Simulation summary

Task: estimate the HSE06 result for Zn substituting for Sn in YRh2Sn (P4/mmm) (1 in 8).
Answer: substitution energy -0.1 eV

Q: What does SevenNet-l3i5 (machine-learned potential) give for the point defect Zn_{Al} in cubic LiHfPtAl (F4̄3m) (1 in every 8 substituted)?
A: The substitution energy is 0.4 eV.

Task: estimate the r2SCAN-L result for the point defect Bi_{Sb} in rhombohedral LaYSbTe (R3m) (1 in every 7 substituted) (remark: doubtful: it includes the strain energy of another functional's geometry).
Answer: substitution energy 0.7 eV

Q: What does PBEsol give for Pt substituting for Cu in CaCu2Ga3 (P6/mmm) (1 in 12)?
A: The substitution energy is -1.2 eV.

Task: estimate the HSE06 result for the point defect Ti_{Nb} in tetragonal ordered Ta₂.₅Nb₀.₅Rh (P4̄m2) (1 in every 4 substituted).
Answer: substitution energy -0.3 eV

Task: estimate the r2SCAN+SOC result for the point defect Pd_{Zn} in chalcopyrite-type zinc germanium phosphide (1 in every 8 substituted) (remark: doubtful).
Answer: substitution energy 1.1 eV

Task: estimate the HSE06 result for the point defect Zr_{Hf} in cubic Hf₃VC₄ (Pm3̄m) (1 in every 12 substituted).
Answer: substitution energy 0.2 eV

Q: What does PBEsol give for the point defect Nb_{Al} in cubic V₃Al (Pm3̄n) (1 in every 8 substituted)?
A: The substitution energy is 0.5 eV.

Task: estimate the r2SCAN+rVV10 result for the point defect Mo_{Co} in orthorhombic HfCoSi (Pnma) (1 in every 8 substituted).
Answer: substitution energy 1.3 eV

Task: estimate the HSE06 result for the point defect S_{I} in tetragonal SrAcO₂I (I4mm) (1 in every 5 substituted) (remark: doubtful: it includes the strain energy of another functional's geometry).
Answer: substitution energy 2.6 eV

Task: estimate the HSE06 result for Hf substituting for La (site 3 of 3) in BaLa5Sb6 (C2/m) (1 in 15).
Answer: substitution energy 1.5 eV

Task: estimate the rMS-RPBEl result for Pt substituting for Si in Y5Si3 (P63/mcm) (1 in 12) (remark: doubtful: it includes the strain energy of another functional's geometry).
Answer: substitution energy -0.2 eV

Q: What does rVV10 give for the point defect Ta_{Pt} (site 1 of 2) in trigonal VPt₃S₈ (P3̄m1) (1 in every 9 substituted)?
A: The substitution energy is -0.9 eV.

Task: estimate the r2SCAN+rVV10 result for the point defect Au_{Ru} in tetragonal SrRu₂GeAs (I4mm) (1 in every 10 substituted).
Answer: substitution energy 0.5 eV

Q: What does WC give for the point defect Ni_{Cu} in orthorhombic K₂CuP (Cmcm) (1 in every 8 substituted) (remark: doubtful: it includes the strain energy of another functional's geometry)?
A: The substitution energy is 0.8 eV.

Task: estimate the PBEsol result for vanadium substituting for Sn in D019 Ti₃Sn (1 in every 6 substituted).
Answer: substitution energy 2.0 eV